Within r2SCAN meta-GGA, Cu5Zn4 (I4/mmm) is found to have an average volume per atom of 12.3 Å3/atom.
Er5Tl3 (I4/mcm) was studied in r2SCAN meta-GGA, where its average volume per atom equals 27.8 Å3/atom.
Within r2SCAN meta-GGA, Zr5Rh6Zn (Immm) is found to have an average volume per atom of 17.0 Å3/atom.
Within r2SCAN meta-GGA, Sc2Pt2Si (C2/c) is found to have an average volume per atom of 17.4 Å3/atom.
Within r2SCAN meta-GGA, Cs4RbU3O12 (Im-3m) is found to have an average volume per atom of 18.6 Å3/atom.
Within r2SCAN meta-GGA, Li2Ca3BiO6 (C2/m) is found to have an average volume per atom of 12.7 Å3/atom.
Within r2SCAN meta-GGA, LaYRu (P21/c) is found to have an average volume per atom of 29.3 Å3/atom.
AgCo2S4 (Fd-3m) was studied in r2SCAN meta-GGA, where its average volume per atom equals 16.3 Å3/atom.
Within r2SCAN meta-GGA, Sc2Ir3Al (P63/mmc) is found to have an average volume per atom of 16.3 Å3/atom.
Within r2SCAN+rVV10, KEuBr3 (Cmcm) is found to have an average volume per atom of 33.7 Å3/atom.
Within r2SCAN meta-GGA, CaZn3Sn4O12 (Im-3) is found to have an average volume per atom of 11.5 Å3/atom.
Within r2SCAN meta-GGA, Sc3Ag2Sn (Cmmm) is found to have an average volume per atom of 20.9 Å3/atom.